Computed values

In the lab, LiBr (Fm-3m) shows a band gap of 7.6 eV (rock salt, mostly low-temperature values). At the WC level, rock-salt lithium bromide shows a calculated band gap of 4.97 eV.
At the DFT (r2SCAN) level, trigonal platinum dibismuthide (space group P31m) (-1.5% biaxial strain parallel to (0001)) (remark: doubtful) shows an energy relative to the unstrained cell of 3.693 meV/atom.